First-principles data

| Formula | Space group | System | Theory | Result |
|---|---|---|---|---|
| cubic TlAgGeF6 | F-43m, cubic | fixed NaTlGeF6 cell | PET-MAD-S 1.6 (machine-learned potential) | bulk modulus B0 75 GPa |
| orthorhombic W4TaZrV2Si4 | Amm2, orthorhombic | - | PBEsol+DMFT | maximum long-time d-shell magnetic moment in the paramagnetic phase 0.556 μB; largest instantaneous d-shell magnetic moment 1.967 μB; quasi-particle mass in units of the bare band mass 1.209 |
| tetragonal ZnB2GeN4 | I-42m, tetragonal | - | GGA-PBEsol | G_VRH 178.6 GPa; VRH-averaged elastic modulus E 438.0 GPa; C11 411.4 GPa; C12 175.7 GPa; C13 182.3 GPa |
| orthorhombic Co-Zn-Al-Ga compound Co6Zn3Al2Ga | Cmmm, orthorhombic | fixed Ir6Zn3Al2Ga cell | HSE12 | computed band gap 0.00 eV |
| cubic beryllium cadmium sulfide BeCd3S4 | P-43m, cubic | - | GW (G0W0 from r2SCAN) | computed lowest direct bandgap 2.951 eV |
| trigonal calcium tin sulfide CaSn2S3 | P-3m1, trigonal | - | PBEsol+D3(BJ) | mean atomic volume 22.8 A^3/atom |
| MgZn3Se2Te2 | Cmm2 | - | PBEsol+U | hole effective mass (harmonic mean over directions) 0.275 mₑ |
| tetragonal magnesium mercury zinc telluride Mg2HgZn2Te5 | I-4m2, tetragonal | - | PET-MAD-S 1.6 (machine-learned potential) | G_VRH 16.71 GPa; VRH-averaged elastic modulus E 44.05 GPa; C11 66.97 GPa; C12 19.55 GPa; C13 33.28 GPa; C33 56.54 GPa |
| orthorhombic Hf-Zr-Mn-Cd compound Hf5ZrMnCd5 | Imm2, orthorhombic | - | r²SCAN | density of states within about 0.4 eV of the Fermi energy 0.547 states/eV per atom |
| Cs2NaTa3O9 | P-3m1 | - | TASK | effective mass of electrons 0.44 mₑ |
| monoclinic potassium nickel lead oxide K2NiPbO4 | P2/m, monoclinic | FM state | GGA-PBEsol | formation energy -1.10 eV per atom |
| Sc3Ga | Immm | - | TPSS | density of states within about 0.2 eV of the Fermi energy 0.906 states/eV per atom; average electron speed at the Fermi level 2.694 10⁵ m/s |
| monoclinic Al2B4NAs5 | Cm, monoclinic | - | GGA-PBEsol | computed band gap 0.00 eV |
| Pb2GeO4 | I4/mmm | on the lattice of Ca2GeO4 | HSE06+BSE | median optical transition energy E_med 6.423 eV |
| monoclinic Ni4La2Sb2CN | C2/m, monoclinic | uniaxially strained by -1.5% along [010] | HSE | mean atomic volume 16.4 A^3/atom |
| monoclinic sodium scandium titanium oxide Na2ScTiO4 | P2/m, monoclinic | (001)-plane biaxial strain: +2.4% | PBEsol+SOC | computed band gap 0.00 eV |